Crystal	Method	Remark	W$_{sep}$ [J/m2]
trigonal Ge$_{2}$Sb$_{2}$Te$_{5}$(0001) with a C15 YPt$_{2}$(111) overlayer	r2SCAN+rVV10	this method failed a lab check: work of separation	1.87